Cd4CuNiLa2 (Amm2, orthorhombic)
functional: r²SCAN
intraband plasma frequency: 3.03 eV
v_F,rms: 4.69 ×10⁵ m/s
λ × ρ_0: 26.4 ×10⁻¹⁶ Ω m²
minimum plasma frequency: 1.74 eV
maximum plasma energy ħω_p: 3.68 eV
electrical resistivity times electron mean free path (ρ·λ) for transport along the best axis: 18.8 ×10⁻¹⁶ Ω m²

wurtzite-derived Mg2SbN3 (Cmc2_1, orthorhombic)
functional: r²SCAN
5s orbital population per Sb atom (occupied states): 1.1
antimony 5s band centre (filled states only, valence band top at zero): -10.67 eV
5p orbital population per Sb atom (occupied states): 1.4
antimony 5p band centre (filled states only, valence band top at zero): -3.74 eV
2p orbital population per N atom (occupied states): 4.7
nitrogen 2p band centre (filled states only, valence band top at zero): -1.94 eV